First-principles data

According to DFT-r2SCAN, substitutional Y on the Ga site (YGa) in β-gallium oxide (defect charge 0, Ga site with CN = 6, host d(Ga–O) = 1.94–2.07 Å) (remark: such values missed their lab check, which had only other elements) has an average change in gallium 2p binding energy from its perfect-crystal value for 2 atoms 3.1 Å from the defect center (initial-state approximation) of -0.04 eV, an initial-state ΔE<sub>B</sub>(Ga 2p) w.r.t. perfect crystal (avg. of 2 atoms at r = 3.3 Å from defect center, lower-valued of 2 site types at this r) of -0.02 eV, a gallium 2p initial-state chemical shift in binding energy, referenced to the perfect lattice and averaged over the 2 atoms in the higher-valued of 2 distinct sets lying 3.3 Å from the centre of the defect of 0.06 eV, an average change in gallium 2p binding energy from its perfect-crystal value for 2 atoms 3.4 Å from the defect center (initial-state approximation) of -0.01 eV and an initial-state Ga 2p core-level shift ΔE<sub>B</sub> with respect to the perfect crystal for the atom at 4.5 Å from the defect centre of 0.13 eV. According to DFT-r2SCAN, a F interstitial (F<sub>i</sub>) in wurtzite gallium nitride (defect charge of +1) (remark: such values missed their lab check, which had only other elements) has an initial-state Ga 2p core-level shift ΔE<sub>B</sub> with respect to the perfect crystal for the atom at 1.9 Å from the defect centre of 0.89 eV, an initial-state Ga 2p core-level shift ΔE<sub>B</sub> with respect to the perfect crystal for the atom at 2.4 Å from the defect centre of 0.60 eV, an initial-state Ga 2p core-level shift ΔE<sub>B</sub> with respect to the perfect crystal for the atom at 2.5 Å from the defect centre of 0.59 eV, a gallium 2p initial-state core-level shift (CLS) in binding energy with respect to the pristine crystal, for the one atom with the lower value among 2 inequivalent types 2.9 Å from the center of the defect of 0.35 eV, an initial-state Ga 2p core-level shift (CLS, binding-energy scale) from pristine bulk for one atom in the shell 2.9 Å from the defect center, higher in value of the shell's 2 site classes of 0.60 eV and an initial-state Ga 2p core-level shift ΔE<sub>B</sub> with respect to the perfect crystal for the atom at 3.0 Å from the defect centre of 0.35 eV. At the DFT-r2SCAN level, a N interstitial (N<sub>i</sub>) in zinc-blende gallium arsenide (defect charge of +1) (remark: such values missed their lab check, which had only other elements; one k-point can split like atoms by about 0.3 eV) shows an initial-state Ga 2p core-level shift ΔE<sub>B</sub> with respect to the perfect crystal for the atom at 1.9 Å from the defect centre of 0.03 eV, an average change in gallium 2p binding energy from its perfect-crystal value for 2 atoms 3.3 Å from the defect center (initial-state approximation) of 0.07 eV, an average change in gallium 2p binding energy from its perfect-crystal value for 2 atoms 3.6 Å from the defect center (initial-state approximation) of 0.10 eV, an initial-state Ga 2p core-level shift ΔE<sub>B</sub> with respect to the perfect crystal for the atom at 3.8 Å from the defect centre of 0.32 eV, an average change in gallium 2p binding energy from its perfect-crystal value for 2 atoms 4.0 Å from the defect center (initial-state approximation) of 0.62 eV and an initial-state Ga 2p core-level shift ΔE<sub>B</sub> with respect to the perfect crystal for the atom at 4.5 Å from the defect centre of 0.32 eV. According to DFT-r2SCAN, substitutional C on the As site next to substitutional C on the As site (CAs–CAs) in CuAu-I ordered In<sub>0.5</sub>Ga<sub>0.5</sub>As (No. 115) (ordered model with indium and gallium on alternate (001) planes (actual alloy mostly disordered), defect charge +2) (remark: such values missed their lab check, which had only other elements; one k-point can split like atoms by about 0.3 eV) has an initial-state Ga 2p core-level shift ΔE<sub>B</sub> with respect to the perfect crystal for the atom at 5.7 Å from the defect centre of 0.82 eV.